Simulation summary

Formula; Case; Theory; Remark; Initial-state contribution to the In 1s binding energy shift from the average over In atoms in the defect-free film [eV]; Initial-state In 1s core-level binding energy shift relative to the same atom in the defect-free structure [eV]
a-InGaO (In:Ga = 2:1); "In atom (bonded to 5 O; 2.63 Å from the defect) at interstitial H (charge -1; as a hydroxyl; nearest metals In at 2.6 Å, In at 2.6 Å, In at 2.8 Å, In at 2.9 Å and In at 3.3 Å)"; DFT-r2SCAN; "not checked against measurements; a learned potential made the glass; metals trap two of the electrons, and in HSE06 such forms are almost never as stable as charge +1; without the cell's charged background, about 0.2 eV higher per unit of positive charge; with the core hole its sign may differ"; -0.41; 0.48